Computed values

According to vdW-DF2, francium cesium copper bromide (FrCs₃CuBr₃) in Amm2 has an energy of mixing from Fr4CuBr3 and Cs4CuBr3 in the Cmmm structure of 0.258 meV/atom.